Within r²SCAN, the (20-21)[1-210] symmetric tilt grain boundary in hcp Ru (pulled along its normal at 0 K with the lateral lattice held, 44-site bicrystal 2.7 Å across at its narrowest with boundaries 13 Å apart, 450 eV cutoff, strain counted from the clean bicrystal's length, tension positive) is found to have a σn at ε = 13.5% of 35.9 GPa, a σn at ε = 15% of 35.9 GPa and a σn at ε = 18% of 35.9 GPa.

a perfect crystal of CsCl-type RhAl (pulled normal to (111) at 0 K with the lateral lattice held and no shear, in its smallest cell, which allows no slip, tension positive) was studied in r²SCAN, where its σn at ε = 0% equals 0.0 GPa, its σn at ε = 3% equals 9.9 GPa, its σn at ε = 6% equals 17.1 GPa, its σn at ε = 9% equals 22.2 GPa, its σn at ε = 12% equals 25.7 GPa and its σn at ε = 15% equals 28.1 GPa.

Within PBEsol, Bi substituting for Al at the Σ9 (221)[1-10] symmetric tilt grain boundary in fcc Al (one Bi atom per 0.48 nm² of boundary, pulled along its normal at 0 K with the lateral lattice held, 80-site bicrystal 5.6 Å across at its narrowest with boundaries 14 Å apart, strain counted from the clean bicrystal's length, tension positive) is found to have a σn at ε = 0% of -1.5 GPa and a σn at ε = 3% of 1.3 GPa.

Within r²SCAN, substitutional Pb at the Σ7 (321)[-111] symmetric tilt grain boundary in fcc Au (one Pb atom per 0.32 nm² of boundary, pulled along its normal at 0 K with the lateral lattice held, 44-site bicrystal 5.1 Å across at its narrowest with boundaries 12 Å apart, strain counted from the clean bicrystal's length, tension positive) is found to have a σn at ε = 12% of 5.7 GPa, a σn at ε = 15% of 6.7 GPa and a σn at ε = 18% of 5.7 GPa.

Within PBEsol, a perfect crystal of fcc Cu (pulled normal to (771) at 0 K with the lateral lattice held and no shear, in its smallest cell, which allows no slip, tension positive) is found to have a σn at ε = 0% of 0.1 GPa, a σn at ε = 3% of 6.5 GPa, a σn at ε = 6% of 11.5 GPa, a σn at ε = 9% of 15.4 GPa, a σn at ε = 12% of 18.1 GPa and a σn at ε = 15% of 19.7 GPa.

Zr substituting for Ni at the Σ5 (310)[001] symmetric tilt grain boundary in CsCl-type NiAl (one Zr atom per 0.52 nm² of boundary, pulled along its normal at 0 K with the lateral lattice held, 112-site bicrystal 5.7 Å across at its narrowest with boundaries 13 Å apart, strain counted from the clean bicrystal's length, tension positive) was studied in RPBE (remark: not fully relaxed), where its σn at ε = 17.25% equals 10.9 GPa, its σn at ε = 18% equals 10.8 GPa, its σn at ε = 21% equals 10.8 GPa and its σn at ε = 24% equals 10.4 GPa.

the (112)[1-10] symmetric tilt grain boundary in C11b MoSi2 (pulled along its normal at 0 K with the lateral lattice held, 42-site bicrystal 4.5 Å across at its narrowest with boundaries 14 Å apart, 450 eV cutoff, strain counted from the clean bicrystal's length, tension positive) was studied in PBEsol, where its σn at ε = 0% equals 0.3 GPa, its σn at ε = 3% equals 11.1 GPa, its σn at ε = 6% equals 19.1 GPa, its σn at ε = 9% equals 24.2 GPa, its σn at ε = 12% equals 26.4 GPa and its σn at ε = 13.5% equals 27.0 GPa.

A1 (fcc) Ir as an ideal crystal (pulled normal to (331) at 0 K with the lateral lattice held and no shear, in its smallest cell, which allows no slip, tension positive) was studied in RPBE, where its σn at ε = 0% equals 0.1 GPa, its σn at ε = 3% equals 16.7 GPa, its σn at ε = 6% equals 28.3 GPa, its σn at ε = 9% equals 35.7 GPa, its σn at ε = 12% equals 39.8 GPa and its σn at ε = 15% equals 41.6 GPa.